compound  space group  functional  result
Li2GaScO4  I-4, #82  GGA-PBEsol  bulk modulus 82 GPa
Ru2PtNi  Pmmm, #47  SG4  DOS near E_F (about ±0.2 eV) 1.428 states/eV per atom; avg. Fermi velocity v_F 3.002 10⁵ m/s; VRH shear modulus G 146.9 GPa; E_VRH 379.2 GPa; ν_VRH 0.291; polycrystalline longitudinal elastic wave velocity v_l 5.869 km/s
Fr2K2OBr2  I4/mmm  GGA-PBEsol  min. optical phonon freq. at Γ (imag. as negative) 27.73 cm^-1
LaCoSi2  Cmcm, #63  HSE  calculated energy gap 0.0 eV